compound	space group	case	theory	remark	result	lab value
monoclinic InSe	-	-	HSE06@PBE	-	calculated min. direct gap 1.879 eV	InSe (hexagonal layered): smallest direct gap 1.4 eV
Ti2NbN3	I4/mmm	(001) facet, 19.4 Å film	GGA-PBEsol	-	D(E) averaged from about 0.2 eV below to about 0.2 eV above EF 0.440 states/eV per atom	-
ordered Mg0.5Cd0.5Se	P3m1	(11-20) facet, 8.6 Å film	HSE06@PBE	-	calculated min. direct gap 2.853 eV	-
ordered Sn0.5Ge1.5SiN4	Imm2	neutral Li interstitial defect, 28-atom cell, from the pure elements	r²SCAN	-	defect formation enthalpy ΔHf 3.16 eV	-
MnCo2O6	C2/m	2D sheet, 1 layer	PBE+D3(BJ)	-	cleavage energy Ecl 0.31 J m-2	-
neighborite (NaMgF3)	-	(100) facet, 5.5 Å film	GGA-PBE	-	ionisation energy 7.54 eV	-
ordered Mg0.25Cd0.5Zn0.25Te	Amm2	Bi on the Te site (next to 2 Cd, 1 Mg and 1 Zn), 1 in 16	r²SCAN+D3(BJ)	doubtful: it includes the strain energy of another functional's geometry	ΔE_sub 2.33 eV	-
ordered Ga0.2Al0.8As0.6Sb0.4	R3m	-	GGA-PBEsol	-	elastic tensor component C44 29.35 GPa	-
SrH2	Fm-3m	(111) surface, 13.5 Å film	HSE06@PBE	-	calculated E_gap 2.34 eV	-
zinc-blende InP	-	(110) facet, 22.9 Å film	HSE06@PBE	-	calculated min. direct gap 1.569 eV	bulk InP (zincblende, F-43m): band gap 1.34 eV (300 K, direct)
ordered Zn0.75Cd0.25Te	P-43m	-	DFT-LDA	-	calculated E_gap 1.05 eV	-
ZnInAl3	P-1	-	DFT-LDA	doubtful: it includes the strain energy of another functional's geometry	mixing energy relative to Zn2Al3 and In2Al3 in the C2/m structure 39.36 meV per atom	-
TiW3	Cmmm	(010) facet, 9.0 Å film	PET-OMAD-S (machine-learned potential)	-	surface energy 3.03 J m-2	-
ordered Sn0.5Si0.5S2	P-4m2	Br on the S site (next to 2 Si), 1 in 16	PBE+D3(BJ)	doubtful	ΔE_sub 0.85 eV	-
Sb2Te3	R-3m	2D sheet, 3 layers	r²SCAN	-	electron affinity χ 4.23 eV	-
LaPd2Zn	P63/mmc	-	MACE-MPA-0 (machine-learned potential)	-	formation energy per atom -0.77 eV per atom	-
ordered BiSbSe0.5Te2.5	-	2D sheet	r²SCAN	-	ionisation energy 5.38 eV	-
baddeleyite (ZrO2)	-	(010) facet, 5.2 Å film	WC	-	electron affinity χ 0.89 eV	ZrO2 (phase not stated): electron affinity 2.4 eV
D022 VPd3	I4/mmm	-	GGA-PBEsol	-	D(E) averaged from about 0.4 eV below to about 0.4 eV above EF 0.900 states/eV per atom; spin polarization near EF 15.35 %; max. atomic spin moment ms 0.348 μB	-
Ta2WS6	Cm	2D sheet, 2 layers	optB88-vdW	-	calculated E_gap 0.00 eV	-
face-centered cubic Al	-	(001) facet, 6.0 Å film	MS2	doubtful	D(E) averaged from about 0.2 eV below to about 0.2 eV above EF 0.362 states/eV per atom	-
Nb5W3Se8S8	P1	-	r²SCAN+D3(BJ)+SOC	doubtful	D(E) averaged from about 0.4 eV below to about 0.4 eV above EF 0.433 states/eV per atom	-
PtSn4	Ccce	(001) surface, 9.6 Å film	GGA-PBEsol	doubtful: it includes the strain energy of another functional's geometry	surface energy 0.75 J m-2	-
AlGa5P6	Cm	(010) facet, 5.8 Å film	SevenNet-0 (machine-learned potential)	-	surface energy 0.71 J m-2	-